{"formula": "Nb₂CN", "sg": "P4/mmm", "case": "+1.5% shear strain between [001] and [110]", "xc": "optB88-vdW", "calculated Eg [eV]": 0.0}
{"formula": "zinc-blende MgSe", "sg": "F4̄3m", "xc": "vdW-DF-cx", "calculated Eg [eV]": 2.7, "experiment": "band gap = 4.05 eV (zinc blende, 300 K)"}
{"formula": "Cu₂AsCl", "sg": "P6̄m2", "case": "at 2 GPa", "xc": "PBE+D3(BJ)", "calculated Eg [eV]": 0.0}
{"formula": "ordered Hf₀.₇₅Zr₀.₂₅O₂", "sg": "P4̄m2", "case": "-1.5% biaxial strain in the (100) plane", "xc": "DFT (PBE)", "calculated Eg [eV]": 4.3}
{"formula": "CaSO₄", "sg": "F4̄3m", "case": "at 3 GPa", "xc": "PBEsol0", "calculated Eg [eV]": 7.6}
{"formula": "In₂GaNAs₂", "sg": "Imm2", "case": "+2.4% biaxial strain in the (010) plane", "xc": "r2SCAN meta-GGA", "calculated Eg [eV]": 0.0}
{"formula": "KMgSb", "sg": "P4/nmm", "xc": "GW (G0W0@PBE)", "calculated Eg [eV]": 2.0}
{"formula": "cubic SrTiO3", "sg": "Pm-3m", "case": "started as Pm-3m", "xc": "HSE06 hybrid DFT", "calculated Eg [eV]": 3.3, "experiment": "band gap = 3.2 eV (cubic perovskite)"}